Simulation summary

1. BaSr₂ (R3̄m): DFT-r2SCAN reflection dip wavelength λ_dip 570 nm, reflectivity at the dip wavelength 51 %
2. V₄Cr₂Ga (R3̄m): DFT-r2SCAN reflection dip wavelength λ_dip 720 nm, reflectivity at the dip wavelength 53 %